Calculated properties

TiAl3-type NbGa3(101)/hexagonal AgCoO2(0001); r2SCAN+rVV10; shortest distance across: 1.90 Å; interface dipole: 0.30 eV